Computed values

| Crystal | Space group | Case | Theory | Remark | Result |
|---|---|---|---|---|---|
| wz-GaN:Mg,Si with 8.33% Mg and 8.33% Si as percentages of all cation sites | - | single-domain, fully relaxed Ga$_{40}$Mg$_{4}$Si$_{4}$N$_{48}$ supercell, one special quasi-random structure | PBEsol | not checked against measurements | piezoelectric constant e33 0.78 C/m²; piezoelectric constant e31 -0.44 C/m²; piezoelectric constant e15 -0.30 C/m²; piezoelectric constant e31,f of a clamped film -0.65 C/m² |
| (101)-oriented α-cristobalite SiO$_{2}$ with a single-silanol surface concentration of 4.9 × 10¹⁴ cm⁻² | - | Cl atom (in Cl2HHfO2; bonded to Hf; one of 2 alike) of the adsorbed product of the step O-HfCl3* + H2O2 → O-HfCl2(OOH)* + HCl (earlier: HfCl4 binds at O-H and loses Cl as HCl), coverage = 0.61/nm2 | PBEsol ΔSCF on r2SCAN+rVV10 geometries | its lab check passed, but had no case like this; the product may have lower forms | core-level Cl 2p3/2 binding energy (from the vacuum level of the adsorbate-free surface, calibrated to one measured line) 204.83 eV |
| Ge(100)(2×1)-Cl, one Cl atop each dimer atom | - | etch step (*Ge)2(*GeCl)GeCl + Cl(g) → (*Ge)2GeCl2 + *GeCl• (Cl• breaking the Ge-Ge dimer bond), simulation cell with a 1.28 nm² cross-section parallel to the surface | r2SCAN+rVV10 | not checked against measurements; without the halogen atom's spin-orbit coupling | reaction energy (from the separated reactants to the product) -1.74 eV |
| In-Ga-Zn oxide (amorphous, 2:1:2 metal atomic ratio) | - | In atom (neighbours O at 2.09, 2.15, 2.24, 2.26, 2.37 and 2.38 Å; nearest metal Ga at 3.11 Å; 5.3 Å from the defect) at an O vacancy (charge +1; the missing O was bonded to 1 In and 2 Ga; nearest metals Ga at 1.7 Å, Ga at 1.9 Å, In at 2.6 Å, Ga at 3.1 Å and Zn at 3.4 Å) | HSE06 on r2SCAN geometries | a learned potential made the glass; this form is never the stable one in HSE06 | net s spin on the atom (in its PAW sphere) 0.002 electrons; net p spin on the atom (in its PAW sphere) 0.001 electrons; net d spin on the atom (in its PAW sphere) 0.000 electrons |
| H-terminated Si(110) (apart from the reaction site) | - | band of the rock of AsH2 bonded to Si (mixed with the bend of SiH bonded to three Si; one mode per cell) at the reacting site after the step AsH3(g) → AsH2* + H* (at two bonded surface atoms (bare Si and bare Si)), cell covering 1.3 square nanometres | PBEsol | not checked against measurements; the product may have lower forms | infrared intensity (per cell, field normal to the surface) 0.0 km/mol |
| pseudomorphic Al0.25Ga0.75N on GaN(0001) | - | Al atom (bonded to 3 N at 1.85 Å; 2.1 Å from the defect's centre; 1.2 Å into the Al0.25Ga0.75N from the interface at the N face (000-1) of GaN) at an N vacancy (charge +1; 0.9 Å into the GaN from the interface at the N face (000-1) of GaN) in a stack | HSE06 ΔSCF | atoms' shifts narrowly missed their lab check; one small model of the interface; the alloy is an ordered stand-in; the frozen core made Al's shifts 12% off in test molecules | core-level Al 2p binding-energy shift (relative to the mean line inside the Al0.25Ga0.75N without the defect) 0.86 eV |
| AlNi | Pm$\bar{3}$m | V_Al at the (110) APB, fault vector 1/2[1$\bar{1}$1], slid laterally off the ideal configuration | RPBE on r2SCAN geometries | not checked against measurements | segregation energy (on the site nearest the fault plane, negative if bound) -0.195 eV |
| reduced-density amorphous InGaZnO$_{4}$ (ρ = 5.53 g cm⁻³) | - | In atom (bonded to 5 O; 3.79 Å from the defect) at interstitial H (charge -1; as a hydroxyl; nearest metals Zn at 2.4 Å, In at 2.5 Å, In at 2.5 Å, In at 2.6 Å and Ga at 2.9 Å) | HSE06 on r2SCAN geometries | such values missed their lab check, which had only other elements; a learned potential made the glass; it may ionize in a larger cell; metals trap two of the electrons, and in HSE06 such forms are almost never as stable as charge +1 | quadrupole coupling C_Q of ¹¹⁵In 168 MHz |
| otherwise bare Si(001)-2×1 with one P atom in the nearest like top site that isn't bonded to the site | - | reaction H* + H* → H2(g) (recombinative desorption) at neighbouring atoms of two dimers in one row (Si-H and Si-H), cell cross-section 2.36 nm² parallel to the surface | rev-vdW-DF2//r2SCAN+rVV10 | r2SCAN+rVV10 missed its lab check on barriers; a bare dimer is flat rather than buckled in some state; its electronic state is in doubt | activation barrier 2.03 eV; reverse barrier (from the adsorbed products) 0.07 eV |
| a-Si$_{3}$N$_{4}$ slab terminated by NH$_{2}$ (4.3 nm⁻²) and NH (4.3 nm⁻²) | - | reaction MoOF4 → MoOF3* + F* at a full inhibitor layer of acetic acid (bound by AcOH + NH2* → C2H3O2* + NH3; 4.3 per nm²), less one molecule per cell,, cell footprint 1.16 nm² | rev-vdW-DF2//r2SCAN+rVV10 | not checked against measurements; its edge-sharing tetrahedra may be unusually reactive; one patch of a glass that a learned potential made; other bonds change too; the slab has a lower form | reaction energy (from the separated reactants to the adsorbed products) -1.28 eV |
| Ti(N(CH3)2)4 adsorbed on Si-terminated TiSi(210) (axes b < c < a) | - | - | optB88-vdW//rev-vdW-DF2 | the same calculation in rev-vdW-DF2 missed its lab check; some starts fell apart, so it may be short-lived | adsorption energy (negative if bound) -2.05 eV; formation energy (against Ti(s), CH4(g), NH3(g) and H2(g)) 3.41 eV |
| protonolysis reaction NbF$_{5}$(g) + HCOOH(g) → Nb(HCOO)F$_{4}$(g) + HF(g) | - | - | PW6B95-D3(BJ)//ωB97X-D3(BJ) | the same calculation in ωB97M-V missed its lab check on transition metals' reaction enthalpies | reaction enthalpy at 298 K 10.7 kJ/mol |